Formula	Symmetry	Functional	Theoretical band gap [eV]
hexagonal Au$_{2}$Ga$_{2}$Al	P6$_{3}$/mmc	DFT-r2SCAN	0.0
triclinic K$_{2}$U$_{3}$WO$_{12}$	P$\bar{1}$	DFT-HSE06	2.9